Calculated properties

Ir₃Ru in #123, neutral Ir monovacancy (next to 12 Ir), 32-atom cell; r2SCAN meta-GGA; density of states within about 0.4 eV of the Fermi energy 0.897 states/eV per atom